Calculated properties

Task: estimate the r2SCAN+rVV10 result for K2NaInSb2(130) in Cmce (K termination above Sb, K, NaIn, Sb, K and Sb).
Answer: surface energy 0.36 J/m²

Q: What does r²SCAN give for Gd2CCl(10-14) in R-3m (Gd termination above CCl)?
A: The surface energy is 0.91 J/m².

Q: What does r²SCAN give for the (001) surface of EuPdGa3 in Cmcm (ending in half a plane of EuPdGa over 2 Ga)?
A: The surface energy is 1.18 J/m².

Task: estimate the r²SCAN result for the (0001) surface of SrCa2Ag2Al7 in R-3m (ending in half a plane of Al over Ca).
Answer: surface energy 1.01 J/m²